Simulation summary

DFT (r2SCAN) predicts that the (110) surface plane of PtSnTe (P213) (terminated by half a layer of Sn, with Pt2SnTe beneath) has a Δz of surface Sn (positive away from the slab center) of -0.12 Å.